First-principles data

compound, system, functional, remark, result
HF-induced Si–O bond scission in Si(CH₃)₃–OH (low-k OSG cluster model) in water, "adduct-free direct pathway, 1 M etchant, 3 added explicit waters", ωB97M-V/C-PCM//B3LYP-D4, this method missed its lab check, "ΔGRC relative to isolated reactants (T = 25 °C) 24.8 kJ/mol; Gibbs energy at 25 °C of the activated complex (forming Si···F, breaking Si···O) minus that of the isolated reactants 119.3 kJ/mol; free energy of the product complex with respect to the isolated reactants at 25 °C 5.8 kJ/mol"
the aqueous cleavage of the Si-N bond of Si(NHSiH3)(NH2)2-NH2 (a cluster model of silicon nitride) by acid hydrolysis with H3O⁺, "3 further explicit waters, etchant at 1 mol/L, associative path", PBE0-D3(BJ)/SMD//B3LYP-D4, this method missed its lab check, "ΔGRC relative to isolated reactants (T = 25 °C) -27.7 kJ/mol; ΔG of TS1 for Si-O bond formation at 25 °C with respect to the separate reactants -4.3 kJ/mol; Gibbs free energy of the first intermediate (adduct) relative to the separated reactants at 25 °C -13.9 kJ/mol; ΔG(IM2) relative to isolated reactants (adduct, T = 25 °C) -7.6 kJ/mol; free energy of adduct intermediate IM3 with respect to the isolated reactants at 25 °C -77.2 kJ/mol; G(TS4) − G(separated reactants) for Si-N cleavage at 25 °C -50.1 kJ/mol"
acidic hydrolysis of the SiC or SiCO cluster model Si(OH)₃-CH₂SiH₃ at its Si–C bond by H₃O⁺ in the aqueous phase, "microsolvated by 2 additional H2O, c(etchant) = 1 mol/L, dissociative path", DLPNO-CCSD(T)/CBS//B3LYP-D4 plus ωB97M-V/SMD solvation, "this method missed its lab check; probably too high, as the hydronium must stay beside the bond", "ΔGRC relative to isolated reactants (T = 25 °C) 27.6 kJ/mol; relative Gibbs free energy of transition state 1 (H transfer, 25 °C, separated reactants = 0) 155.7 kJ/mol; G(INT1) − G(separated reactants) at 25 °C with the bond intact 126.2 kJ/mol; ΔG(separated reactants → intermediate 2) at 25 °C (bond cleavage with no replacement) 103.6 kJ/mol; Gibbs free energy of TS3 (Si-O bond formation) relative to the separated reactants at 25 °C 120.8 kJ/mol; free energy of the product complex with respect to the isolated reactants at 25 °C -48.0 kJ/mol"
the aqueous cleavage of the Si-Ge bond of Si(GeH3)3-GeH3 (a cluster model of SiGe) by water, "3 further explicit waters, in pure water, direct path with no adduct", ωB97M-V/SMD//B3LYP-D4, this method missed its lab check, "ΔGRC relative to isolated reactants (T = 25 °C) 20.0 kJ/mol; relative free energy of the post-cleavage intermediate carrying a new group on its center (25 °C, sum of isolated reactants set to zero) 112.9 kJ/mol; G_rel of the 2nd TS (2 H transfers, T = 25 °C, zero at isolated reactants) 116.4 kJ/mol; free energy of the product complex with respect to the isolated reactants at 25 °C -13.0 kJ/mol"